Simulation summary

According to r2SCAN+D3(BJ), Sn3Ti2S6Se4 (P3m1, #156) has a lattice constant a of 3.630 Å, a lattice constant c of 29.89 Å, a density of 4.673 g/cm³ and a mean distance to the nearest neighbour of 2.548 Å. At the optB86b-vdW level, Bi2SbSe4 (Imma, #74) shows a density of states within about 0.4 eV of the Fermi level of 0.355 states/eV per atom. At the PET-MAD-S 1.6 (machine-learned potential) level, Zr6GeSb2 (P-62m, #189) (P-62m-type order, 42% pairs of dissimilar atoms) shows a bulk modulus of 115 GPa. According to HSE06, cubic perovskite VCaO3 has a theoretical band gap of 0.00 eV. According to PBEsol, SnAl2PbO6 (Amm2, #38) has a volume of 11.3 Å³/atom. At the MACE-MPA-0+D3(BJ) (machine-learned potential) level, Zn7S3Se4 (Imm2, #44) shows a volume of 21.3 Å³/atom. At the LDA level, CuPd2Zr (I4/mmm, #139) (remark: doubtful: it includes the strain energy of another functional's geometry) shows a formation energy of -0.63 eV/atom. At the PET-OMat-S (machine-learned potential) level, anatase TiO2 (I41/amd, #141) ((001) biaxial strain, ε = +2%) shows an energy relative to the unstrained cell of 8.163 meV/atom and a mean in-plane stress, positive in tension of 5.397 GPa.